Computed values

Crystal; Method; Remark; Result
Fm-3m Ag(111) on C2 BaTi2O5(001); r2SCAN+rVV10; this method failed a lab check: work of separation; work of separation W_sep 0.421 J m-2
cubic PbTe(111)/orthorhombic TlI(010) interface; r2SCAN+rVV10; -; "work of separation W_sep 0.303 J m-2; shortest nearest-neighbour distance across the interface 3.31 Å; interface dipole -0.0866 eV"
tetragonal AgInS2(101)/rhombohedral InSe(0001) interface; r2SCAN+rVV10; -; "work of separation W_sep 0.236 J m-2; shortest nearest-neighbour distance across the interface 3.18 Å; interface dipole 0.211 eV"
Fm-3m Al(111) on R-3m RbDyO2(10-14), fit 3; r2SCAN+rVV10; this method failed a lab check: work of separation; work of separation W_sep 0.934 J m-2
marcasite-type CuSe2(010)/fcc Cu(100) interface; r2SCAN+rVV10; -; "work of separation W_sep 1.66 J m-2; shortest nearest-neighbour distance across the interface 2.37 Å; work function difference (CuSe2 minus Cu) 0.691 eV"
hexagonal PbI2(0001) [4H polytype]/trigonal PtS2(0001) interface; r2SCAN+rVV10; -; "work of separation W_sep 0.198 J m-2; shortest nearest-neighbour distance across the interface 3.59 Å; interface dipole -0.0977 eV"
fcc Pt(110)/orthorhombic Mo2C(010) interface, fit 4; r2SCAN+rVV10; -; "work of separation W_sep 4.89 J m-2; shortest nearest-neighbour distance across the interface 2.00 Å; work function difference (Pt minus Mo2C) 1.03 eV"
Fm-3m PbSe(100) on Fm-3m CaSe(100); r2SCAN+rVV10; -; "work of separation W_sep 0.924 J m-2; shortest nearest-neighbour distance across the interface 2.97 Å; interface dipole 0.574 eV"
CsCl-type TmTl(100)/orthorhombic PdP2O6(210) interface; r2SCAN+rVV10; this method failed a lab check: work of separation; work of separation W_sep 4.83 J m-2
orthorhombic Pd3S(110)/cubic TiN(100) interface; r2SCAN+rVV10; -; "work of separation W_sep 1.95 J m-2; shortest nearest-neighbour distance across the interface 2.04 Å; work function difference (Pd3S minus TiN) 2.20 eV"
Fm-3m TbTe(100) on P-31c Ti3O(0001); r2SCAN+rVV10; -; "work of separation W_sep 2.11 J m-2; shortest nearest-neighbour distance across the interface 2.74 Å; work function difference (TbTe minus Ti3O) -1.37 eV"
Td-WTe2(001)/monoclinic Nb6C5(110) interface; r2SCAN+rVV10; -; "work of separation W_sep 1.32 J m-2; shortest nearest-neighbour distance across the interface 2.77 Å; work function difference (WTe2 minus Nb6C5) 1.32 eV"
hexagonal TiB2(0001)/tetragonal CaMoO4(101) interface; r2SCAN+rVV10; this method failed a lab check: work of separation; work of separation W_sep 3.15 J m-2
orthorhombic Si2N2O(110)/cubic BaS(100) interface; r2SCAN+rVV10; -; "work of separation W_sep 1.28 J m-2; shortest nearest-neighbour distance across the interface 2.12 Å; interface dipole 1.34 eV"
I4/mmm WSi2(101) on Pm-3m LaAlO3(110), fit 2; r2SCAN+rVV10; this method failed a lab check: work of separation; work of separation W_sep 1.35 J m-2
hexagonal C(0001)/cubic YPo(100) interface; r2SCAN+rVV10; -; "work of separation W_sep 0.390 J m-2; shortest nearest-neighbour distance across the interface 2.55 Å; work function difference (C minus YPo) 1.03 eV"
tetragonal Sn(100)/orthorhombic Ir2Si(100) interface; r2SCAN+rVV10; -; "work of separation W_sep 3.28 J m-2; shortest nearest-neighbour distance across the interface 2.60 Å; work function difference (Sn minus Ir2Si) -0.564 eV"
P42/nmc Zn3P2(001) on Pnma SrZrO3(101); r2SCAN+rVV10; -; "work of separation W_sep 1.02 J m-2; shortest nearest-neighbour distance across the interface 1.91 Å; interface dipole 1.76 eV"
orthorhombic CaTi2O4(001)/hexagonal Hf2S(0001) interface; r2SCAN+rVV10; -; "work of separation W_sep 2.94 J m-2; shortest nearest-neighbour distance across the interface 2.03 Å; work function difference (CaTi2O4 minus Hf2S) -1.62 eV"
tetragonal PbTiO3(100)/cubic RbHgF3(100) interface; r2SCAN+rVV10; -; "work of separation W_sep 1.57 J m-2; shortest nearest-neighbour distance across the interface 1.90 Å; interface dipole 0.117 eV"
tetragonal MoO2(100)/rhombohedral Ni3S2(10-11) interface, fit 2; r2SCAN+rVV10; -; "work of separation W_sep 0.661 J m-2; shortest nearest-neighbour distance across the interface 1.95 Å; work function difference (MoO2 minus Ni3S2) 1.49 eV"
cubic ScS(100)/cubic LaNi2(100) interface; r2SCAN+rVV10; -; "work of separation W_sep 1.79 J m-2; shortest nearest-neighbour distance across the interface 2.36 Å; work function difference (ScS minus LaNi2) -0.646 eV"
AgMg(110) on TaC(001) (rock salt structure); r2SCAN+rVV10; -; "work of separation W_sep 1.64 J m-2; W_ad (capped at 2γ_metal) 1.64 J m-2; contact angle (CA) 59.7 °; interfacial distance 2.51 Å"
bcc Nb(100)/cubic ZrN(100) interface; r2SCAN+rVV10; -; "work of separation W_sep 4.57 J m-2; shortest nearest-neighbour distance across the interface 2.19 Å; work function difference (Nb minus ZrN) 1.63 eV"
F-43m BeTe(111)B on P21 Te2O5(100); r2SCAN+rVV10; -; "work of separation W_sep 1.78 J m-2; shortest nearest-neighbour distance across the interface 1.48 Å; interface dipole -1.74 eV"
bcc Na(110)/hexagonal Re(10-10) interface; r2SCAN+rVV10; -; "work of separation W_sep 1.60 J m-2; shortest nearest-neighbour distance across the interface 3.05 Å; work function difference (Na minus Re) -1.92 eV"
Cr(110)/Li2O(110) (antifluorite type) stack; r2SCAN+rVV10; this method failed a lab check: a work of adhesion's change between two substrates; "work of separation W_sep 1.73 J m-2; W_ad (capped at 2γ_metal) 1.73 J m-2; contact angle (CA) 117 °"
Fm-3m SrTe(100) on I41/amd TiO2(112); r2SCAN+rVV10; -; "work of separation W_sep 0.462 J m-2; shortest nearest-neighbour distance across the interface 2.36 Å; interface dipole -1.02 eV"
P-3m1 BaMg2Bi2(0001) on Fd-3m Ge(111); r2SCAN+rVV10; -; "work of separation W_sep 1.17 J m-2; shortest nearest-neighbour distance across the interface 2.67 Å; interface dipole -1.50 eV"
Pm-3m LaZn(100) on Fm-3m Cu(100), fit 3; r2SCAN+rVV10; -; "work of separation W_sep 3.06 J m-2; shortest nearest-neighbour distance across the interface 2.42 Å; work function difference (LaZn minus Cu) -0.521 eV"
Ga(010)/W2C(101) (ζ-Fe2N type) stack; r2SCAN+rVV10; -; "work of separation W_sep 3.07 J m-2; interfacial distance 1.63 Å"
cubic GeTe(100)/tetragonal BaO2(001) interface; r2SCAN+rVV10; -; "work of separation W_sep 0.407 J m-2; shortest nearest-neighbour distance across the interface 2.99 Å; interface dipole 0.382 eV"